When Cl incorporated on the O sublattice (ClO) (site 1 of 4) in Ba$_{4}$Ru$_{3}$O$_{10}$ in Cmce (1-in-20 replacement) is calculated with PBEsol (remark: doubtful), the ΔE$_{sub}$ is 1.71 eV.

We ran r2SCAN on Cu incorporated on the Pd sublattice (CuPd) (site 1 of 4) in Ti$_{2}$NbPd$_{8}$ in P$\bar{1}$ (1-in-24 replacement) and found that its electronic DOS in a window of about ±0.4 eV centered on the Fermi energy is 0.553 states/eV per atom.

When La$_{2}$AgCu$_{3}$ in Fmmm is calculated with PBEsol, the electronic DOS in a window of about ±0.4 eV centered on the Fermi energy is 0.674 states/eV per atom.

When Ga substituting for Al (site 1 of 4) in SrLa3Al8 in P3m1 (1 in 24) is calculated with AM05 (remark: doubtful: it includes the strain energy of another functional's geometry), the ΔE$_{sub}$ is -0.23 eV.

When the (100) surface of CaCuAl in Pnma (7.0 Å film) is calculated with HSE06 (remark: doubtful: it includes the strain energy of another functional's geometry), the specific surface energy is 1.01 J/m^2.

When ScIn$_{3}$GaN$_{5}$ in R3m is calculated with rMS-RPBEl (remark: doubtful: it includes the strain energy of another functional's geometry), the enthalpy of formation is -0.16 eV per atom.

We ran r²SCAN-L on the (101) surface of Mg4La3 in I4/mmm (10.3 Å film) (remark: doubtful: it includes the strain energy of another functional's geometry) and found that its specific surface energy is 0.81 J/m^2.

We ran r2SCAN on Ba3AsO in Pm-3m and found that its ρ is 5.622 g/cm³, its mean NN distance is 2.867 Å and its average bond length from As to its 12 closest atoms is 3.745 Å.